Simulation summary

Crystal & Space group & Case & Theory & Strain normal to the (0001) plane [%] \\
\hline
CrFeAs2 & P-3m1 & +0.5% biaxial strain in the (0001) plane & PBE & -0.390 \\